r²SCAN predicts that Ba2AuGa (P21/m, #11) has a product of resistivity and electron mean free path along the least favourable axis of 112 ×10⁻¹⁶ Ω m².